{"formula": "AlSb", "sg": "P3m1", "case": "Ti substituting for Al, 1 in 18", "xc": "PET-OMat-S (machine-learned potential)", "substitution energy [eV]": 1.01}
{"formula": "trigonal C3GeSi3Sn", "sg": "P3m1", "case": "P-on-Si substitution (next to 1 C), on 1 of 12 sublattice sites", "xc": "PET-OMAD-S (machine-learned potential)", "substitution energy [eV]": 0.00}
{"formula": "orthorhombic H4HfZr", "sg": "Imma", "case": "Ti-on-Zr substitution (site 2 of 2), on 1 of 4 sublattice sites", "xc": "PBEsol", "substitution energy [eV]": 0.38}
{"formula": "tetragonal HfO4Ti", "sg": "I-4m2", "case": "Zr-on-Hf substitution, on 1 of 5 sublattice sites", "xc": "PBEsol", "remark": "doubtful", "substitution energy [eV]": 0.43}
{"formula": "tetragonal HfOSi", "sg": "P4/nmm", "case": "N-on-O substitution, on 1 of 8 sublattice sites", "xc": "MACE-MPA-0 (machine-learned potential)", "substitution energy [eV]": 2.56}
{"formula": "hexagonal AgAsSr", "sg": "P63/mmc", "case": "Cd-on-Ag substitution, on 1 of 8 sublattice sites", "xc": "SevenNet-l3i5 (machine-learned potential)", "substitution energy [eV]": 0.20}
{"formula": "trigonal CHfN2Zr2", "sg": "P-3m1", "case": "P-on-C substitution, on 1 of 4 sublattice sites", "xc": "MACE-MPA-0 (machine-learned potential)", "substitution energy [eV]": 0.88}
{"formula": "tetragonal CSi5", "sg": "I-4m2", "case": "B-on-C substitution, on 1 of 5 sublattice sites", "xc": "r²SCAN", "substitution energy [eV]": -0.58}
{"formula": "In2SeS", "sg": "P-6m2", "case": "Bi substituting for Se, 1 in 8", "xc": "PBE+D3", "remark": "doubtful: it includes the strain energy of another functional's geometry", "substitution energy [eV]": 2.04}
{"formula": "orthorhombic GaIn5N6", "sg": "Pmm2", "case": "O-on-N substitution (site 2 of 4), on 1 of 12 sublattice sites", "xc": "SevenNet-0 (machine-learned potential)", "substitution energy [eV]": -2.68}
{"formula": "orthorhombic MgN2Si", "sg": "Pna21", "case": "O-on-N substitution (site 1 of 2), on 1 of 16 sublattice sites", "xc": "LAK", "remark": "doubtful: it includes the strain energy of another functional's geometry", "substitution energy [eV]": 1.09}
{"formula": "monoclinic C5Hf3Nb2", "sg": "C2/m", "case": "B-on-C substitution (site 3 of 3), on 1 of 15 sublattice sites", "xc": "r²SCAN", "substitution energy [eV]": 0.54}
{"formula": "B2 CoFe", "case": "Cu-on-Co substitution, on 1 of 16 sublattice sites", "xc": "MACE-MPA-0 (machine-learned potential)", "substitution energy [eV]": 0.99}
{"formula": "tetragonal AuPd", "sg": "P4/nmm", "case": "Cd-on-Pd substitution, on 1 of 16 sublattice sites", "xc": "PET-MAD-S 1.6 (machine-learned potential)", "substitution energy [eV]": -1.18}
{"formula": "orthorhombic Mo3S8W", "sg": "Pmm2", "case": "Re-on-Mo substitution (site 3 of 3), on 1 of 6 sublattice sites", "xc": "MACE-MPA-0+D3(BJ) (machine-learned potential)", "substitution energy [eV]": 1.25}
{"formula": "hexagonal NbSe4V", "sg": "P-6m2", "case": "Ge-on-Nb substitution, on 1 of 4 sublattice sites", "xc": "PBE", "remark": "doubtful: it includes the strain energy of another functional's geometry", "substitution energy [eV]": 3.67}